r²SCAN+rVV10 predicts that the reaction B-N + HBr → B-Br + H-N of one molecule with one B-N bond in a-BN (sp²) (in the product state for one representative 1.48 Å B–N bond, attacked B initially coordinated by 3 N, leaving N by 3 B at 105° and 108° to that bond) (remark: the glass is a bond-switching model) has a B–N distance for the scissile bond (attacked to departing atom) of 2.82 angstrom, a d(B–Br) between the attacked atom and the Br from the molecule of 2.11 angstrom, a separation between the incoming molecule's Br and the transferred H of 3.71 angstrom and a distance between the leaving N and the transferred H of 1.03 angstrom.